crystal	space group	case	method	remark	E_f [eV per atom]	experimental value
2H Cu3Al martensite	-	-	GGA-PBEsol	-	-0.2	Cu3Al (phase not stated): formation enthalpy = -16.8 kcal/mol (298 K)
Cs2ZnSnTeSe3	Cm, no. 8	-	GGA-PBEsol	-	-0.8	-
SrMg6Zn4	P-6m2	-	HSE	-	-0.1	-
Fe3Co5	Pmmm, no. 47	-	r²SCAN	doubtful: it includes the strain energy of another functional's geometry	-0.2	-
KAg2AuS2	C2/c, no. 15	-	GGA-PBEsol	-	-0.4	-
Ca2CoZnO2S2	P3m1, no. 156	-	HSE	-	-2.0	-
Y2ZrP3	P-3m1	-	HSE	doubtful: it includes the strain energy of another functional's geometry	-1.7	-
TiNiCu2	P4/nmm, no. 129	-	DFT-LDA	doubtful: it includes the strain energy of another functional's geometry	-0.2	-
Zn4SiGeO8	C2/m, no. 12	-	GGA-PBEsol	-	-1.8	-
SrFeRuO6	P-31m, no. 162	-	GGA-PBEsol	-	-1.6	-
Hf6Al2O	P-3m1, no. 164	-	LAK	doubtful: it includes the strain energy of another functional's geometry	-0.8	-
ZrCoNi6	P4/mmm	-	AM05	doubtful: it includes the strain energy of another functional's geometry	-0.2	-
Cr2ZrS4	C2/m, no. 12	spins ferromagnetic	vdW-DF2	doubtful: it includes the strain energy of another functional's geometry	-1.1	-
MgGeAs2	I-42d	-	OFR2	-	-0.3	-
Rb2CuAuI6	I4/mmm, no. 139	-	DFT-LDA	doubtful: it includes the strain energy of another functional's geometry	-0.9	-
La2GaAl2Sn	Ama2	-	GGA-PBEsol	-	-0.6	-